First-principles data

Compound & System & Method & Remark & ¹³C isotropic hyperfine parameter a$_{iso}$ [MHz] & ¹³C anisotropic hyperfine parameter b (A∥ = a + 2b) [MHz] \\
\hline
4H-SiC & vanadium atom occupying a silicon lattice site neighboring a fluorine atom occupying a carbon lattice site, 4H polytype, charge +3, spin 1/2, on the quasi-cubic site of C and the quasi-cubic site of Si, about C1 symmetry, nucleus: C with 3 Si at 1.86 to 1.87 Å and 1 V at 1.96 Å, 1.96 Å from the atom with the most spin & r²SCAN on HSE06 geometries & in a test radical the isotropic part was over 25% off the all-electron value & -8.86 & 3.61 \\